{"compound": "BaCuInH6", "space_group": "F-43m", "method": "GGA-PBE", "ΔH_f [eV/atom]": -0.10}
{"compound": "AgBiAsI", "space_group": "P3m1", "method": "WC", "remark": "doubtful: it includes the strain energy of another functional's geometry", "ΔH_f [eV/atom]": -0.16}
{"compound": "TaNbP4", "space_group": "Cm", "method": "PET-MAD-S 1.6 (machine-learned potential)", "ΔH_f [eV/atom]": -0.76}
{"compound": "Zr2Br5Cl3", "space_group": "P1", "method": "DFT-LDA", "ΔH_f [eV/atom]": -1.93}
{"compound": "PtGe2", "space_group": "Pnnm", "method": "GGA-PBEsol", "remark": "doubtful: it includes the strain energy of another functional's geometry", "ΔH_f [eV/atom]": -0.38}
{"compound": "YSc2N3", "space_group": "Immm", "method": "MACE-MPA-0+D3(BJ) (machine-learned potential)", "ΔH_f [eV/atom]": -1.99}
{"compound": "cubic barium difluoride", "space_group": "Fm-3m", "method": "DFT-LDA", "remark": "doubtful: it includes the strain energy of another functional's geometry", "ΔH_f [eV/atom]": -4.07, "lab value": "formation enthalpy -1207.1 kJ/mol (298 K)"}
{"compound": "Sn2AsBr", "space_group": "Pmn2_1", "method": "rev-vdW-DF2", "ΔH_f [eV/atom]": -0.41}